Calculated properties

We ran r2SCAN on Ir-193 Moessbauer spectrometry of Mg₂IrIn₃ (space group P6₃/mmc) and found that its Ir Mössbauer shift δ (w.r.t. Ir metal) is -0.88 mm/s. We ran r2SCAN on Sr₆GaRu₂O₁₂ (space group C2/m) and found that its EFG V_zz (Ga) is -6.79 ×10²¹ V/m², its EFG asymmetry parameter η at the Ga site is 0.01, its magnitude of e²qQ/h at the Ga site is 28.1 MHz, its highest ν_NQR(Ga) is 14.0 MHz, its EFG V_zz (Ru) is 3.06 ×10²¹ V/m² and its EFG asymmetry parameter η at the Ru site is 0.66. We ran r2SCAN on Sr3Pd8Bi (space group R3m) and found that its imaginary part of the dielectric constant due to interband transitions at 3 eV is 13 and its imaginary part of the dielectric constant due to interband transitions at 5 eV is 6.0. We ran r2SCAN+rVV10 on Ba₃Hf₂Se₇ (space group Cmmm) and found that its hole density-of-states effective mass is 4.8 mₑ, its effective density of states in the valence band at 300 K is 2.6e+20 cm^-3 and its VB1–VB2 splitting is 0.18 eV.